Calculated properties

AlCl adsorbed on Rh(100) (surface cell area 1.16 nm²) was studied in rev-vdW-DF2 (remark: a forced packing, past saturation), where its electron work function at a surface coverage of 13.8 nm⁻² equals 5.45 eV and its Δq_Bader per adsorbate (mean, negative for electron gain) at 13.8 nm⁻² equals 1.37 e.